{"formula": "monoclinic HfO2", "case": "(Sn_Hf + Sn_Hf) complex, charge -1, spin 1/2, about C1 symmetry, nucleus: O with 2 Hf at 2.01 to 2.10 Å and 1 Sn at 2.06 Å, 2.06 Å from the atom with the most spin", "xc": "r2SCAN on HSE06 geometries", "remark": "this charge is never the stable one; in a test radical the isotropic part was over 25% off the all-electron value", "¹⁷O isotropic hyperfine coupling constant [MHz]": -58.2, "anisotropic part b of the ¹⁷O hyperfine interaction (A∥ = a_iso + 2b) [MHz]": -9.05}
{"formula": "α-Al2O3", "case": "(Cl_O + N_O) complex, charge +1, spin 1/2, about C1 symmetry, nucleus: O with 4 Al at 1.87 to 1.97 Å, 2.81 Å from the atom with the most spin", "xc": "r2SCAN on HSE06 geometries", "remark": "in a test radical the isotropic part was over 25% off the all-electron value", "¹⁷O isotropic hyperfine coupling constant [MHz]": -4.98, "anisotropic part b of the ¹⁷O hyperfine interaction (A∥ = a_iso + 2b) [MHz]": -3.06}